Simulation summary

Calculations on a Zn atom (bonded to 4 O; 2.97 Å from the defect) at interstitial H (charge -1; as H on metal; nearest metals Ga at 1.5 Å, Zn at 2.3 Å, Ga at 2.5 Å, Ga at 2.9 Å and Zn at 3.0 Å) in InGaZnO4 with an amorphous structure with DFT (r2SCAN) (remark: such values missed their lab check; a learned potential made the glass; the structure isn't a minimum in HSE06; usually not the lowest form at this charge) yield a quadrupole coupling C_Q of ⁶⁷Zn of 15.1 MHz and a field-gradient asymmetry η of 0.49.